First-principles data

We ran CCSD(T)//ωB97X-D3(BJ) on the gas-phase dissociative electron attachment e⁻ + MgEt(NH2) → Mg(NH2) + C2H5⁻ (remark: not checked against measurements) and found that its reaction threshold energy from thermochemistry at 0 K is 2.68 eV.
When the gas-phase ion-pair formation e⁻ + Ga(NEtMe)2 → Ga(NEtMe)⁺ + NEtMe⁻ + e⁻ is calculated with B2GP-PLYP-D3(BJ)//ωB97X-D3(BJ) (remark: not checked against measurements), the reaction threshold energy from thermochemistry at 0 K is 7.84 eV.